Formula & Space group & Theory & net magnetic moment μ [Bohr magnetons per atom] \\
\hline
RbGeS2 & C2/m & r²SCAN+rVV10 & 0.00 \\
tetragonal CaPdSi$_3$ & #107 & PBEsol & 0.00 \\
monoclinic NbBr$_5$ & #12 & r²SCAN+D4 & 0.00 \\
tetragonal BiSbCl$_4$ & #79 & r²SCAN+rVV10 & 0.00 \\
hexagonal BaAuSi & #194 & r²SCAN+rVV10 & 0.00 \\
Cs2AgInCl6 double perovskite & Fm-3m & HSE06 & 0.00 \\
hexagonal LuCuSi & #187 & r2SCAN & 0.00 \\
MgAl2Se2S2 & R-3m & r²SCAN+rVV10 & 0.00 \\
CaCdZnP2 & P21/m & r2SCAN & 0.00 \\
PbSnF4 & P2/c & r²SCAN+rVV10 & 0.00 \\
monoclinic NaNbMoO$_6$ & #4 & r2SCAN & 0.00 \\
tetragonal Mg$_2$IrH$_4$ & #139 & r2SCAN & 0.00 \\